Formula; Space group; System; Functional; Electronic density of states near the Fermi level (within about 0.4 eV) [states/eV per atom]
TiWN₂; #187; C substitutional on N (C_N), C doping level: 25%; r2SCAN+SOC; 0.382